DFT results

HSE06+SOC gives the In₀.₁₈₇₅Al₀.₁₂₅Ga₀.₆₈₇₅As–Al₀.₆₂₅Ga₀.₃₇₅As₀.₈₁₂₅P₀.₁₈₇₅ heterointerface, (001) orientation, at the in-plane lattice constant of GaAs a conduction-band edge of Al₀.₆₂₅Ga₀.₃₇₅As₀.₈₁₂₅P₀.₁₈₇₅ above that of In₀.₁₈₇₅Al₀.₁₂₅Ga₀.₆₈₇₅As of 0.257 eV, a valence-band edge of In₀.₁₈₇₅Al₀.₁₂₅Ga₀.₆₈₇₅As above that of Al₀.₆₂₅Ga₀.₃₇₅As₀.₈₁₂₅P₀.₁₈₇₅ of 0.436 eV, a theoretical E_g(In₀.₁₈₇₅Al₀.₁₂₅Ga₀.₆₈₇₅As) of 1.23 eV and a theoretical E_g(Al₀.₆₂₅Ga₀.₃₇₅As₀.₈₁₂₅P₀.₁₈₇₅) of 1.92 eV.
r2SCAN+rVV10 predicts that TaN (101̄0) (P6̄m2)/orthorhombic OsP₂ (101) (remark: this method failed a lab check: work of separation) has an interfacial work of separation of 2.59 J/m².
r2SCAN+rVV10 with HSE06 band edges predicts that the NaCl (001) (rock salt type)–Fe (110) interface has an electron barrier height of 2.40 eV.
r2SCAN+rVV10 gives I4/mmm Ba2ZnN2(110) on I-42d CuAlTe2(110) an interfacial work of separation of 0.915 J/m², a shortest distance across the interface of 1.84 angstrom and an interface dipole barrier of -2.34 eV.
r2SCAN+rVV10 predicts that L12 TmIn₃ (100)/H-phase Ti₂AlN (101̄0) has an interfacial work of separation of 1.69 J/m², a shortest distance across the interface of 2.57 angstrom and a contact potential difference (CPD) of -0.471 eV.
r2SCAN+rVV10 with HSE06 band edges predicts that P42/mbc PdSe(001) on P-43m Cu3TaTe4(100) has a valence-band edge of PdSe above that of Cu₃TaTe₄ of 0.204 eV and a conduction-band edge of PdSe above that of Cu₃TaTe₄ of -0.520 eV.
r2SCAN+rVV10 gives hexagonal Hf₂S (101̄2)/monoclinic ZrO₂ (111̄) (remark: this method failed a lab check: work of separation) an interfacial work of separation of 2.39 J/m².
r2SCAN+rVV10 predicts that a Bi₂Te₂Se/SnSe₂ heterobilayer has an adhesion energy of 13.5 meV Å⁻², a vdW gap width of 3.54 angstrom and an interfacial dipole step ΔV of -0.0822 eV.
a dielectric-dependent hybrid+SOC gives the LaScO3–Pb0.5Ba0.5SnO3 heterointerface, (001) orientation, at the in-plane lattice constant of Pb0.5Ba0.5SnO3 a valence-band edge of LaScO3 above that of Pb0.5Ba0.5SnO3 of -0.00970 eV, a theoretical E_g(LaScO₃) of 6.10 eV and a theoretical E_g(Pb0.5Ba0.5SnO3) of 3.03 eV.
r2SCAN+rVV10 gives Fm-3m NaH(100) on P42/mnm SnO2(100) an interfacial work of separation of 0.369 J/m², a shortest distance across the interface of 2.41 angstrom and an interface dipole barrier of -1.43 eV.
DFT (r2SCAN) predicts that the (231) face of Cu₄Li (space group I4/m) has a work function Φ of 3.90 eV.
r2SCAN+rVV10 gives I-4 Ti3Ge(101) on P-6m2 WC(11-20) an interfacial work of separation of 4.95 J/m², a shortest distance across the interface of 2.10 angstrom and a contact potential difference (CPD) of -1.03 eV.
r2SCAN+rVV10 gives tetragonal Sn (110)/rhombohedral Ba₂PCl (0001) a shortest distance across the interface of 3.10 angstrom and an interface dipole barrier of 0.506 eV.
r2SCAN+rVV10 predicts that 2H delafossite AgAlO₂ (101̄0)/B3 BeTe (110) has an interfacial work of separation of 0.719 J/m², a shortest distance across the interface of 1.60 angstrom and an interface dipole barrier of -1.13 eV.
r2SCAN+rVV10 predicts that Ru(0001) on ScPO4(100) (zircon structure) has an interfacial spacing d of 2.05 angstrom.
r2SCAN+rVV10 with HSE06 band edges gives P-3m1 La2O3(01-11) on Pmc21 AlGaN2(100) [wurtzite (11-20)] a valence-band edge of La₂O₃ above that of AlGaN₂ of -1.06 eV and a conduction-band edge of La₂O₃ above that of AlGaN₂ of -0.170 eV.
r2SCAN+rVV10 gives hexagonal TaB₂ (0001)/hexagonal MoTe₂ (0001) (remark: this method failed a lab check: work of separation) an interfacial work of separation of 1.55 J/m².
r2SCAN+rVV10 with HSE06 band edges gives the cubic InAs (111)A/trigonal Mg₄Ta₂O₉ (0001) heterointerface a valence-band edge of InAs above that of Mg₄Ta₂O₉ of 3.63 eV and a conduction-band edge of InAs above that of Mg₄Ta₂O₉ of -1.96 eV.
DFT (r2SCAN) predicts that ordered Sn₀.₂₅Ge₀.₇₅ (space group P4̄m2) has a formation energy per atom of 0.05 eV per atom.
DFT (r2SCAN) predicts that Hf₂N₂Ti (space group C2/m) has an elastic shear modulus of 133 GPa and an E-modulus of 331 GPa.
r2SCAN+rVV10 predicts that tetragonal Ti₅Te₄ (110)/trigonal CaZn₂As₂ (0001) has a shortest distance across the interface of 2.69 angstrom and an interface dipole barrier of -0.476 eV.
r2SCAN, without spin-orbit coupling, averaged at 300 K, over all directions predicts that CdGeIn₂N₄ (space group I4̄2m) has an average hole effective mass of 0.94 m0.
DFT (r2SCAN) gives the (102) face of AsCuGeZr (space group P4/nmm) a work function Φ of 4.13 eV.
r2SCAN+rVV10 gives cubic LaNi₂ (111)/face-centered cubic Au (111) an interfacial work of separation of 2.75 J/m², a shortest distance across the interface of 2.74 angstrom and a contact potential difference (CPD) of -1.87 eV.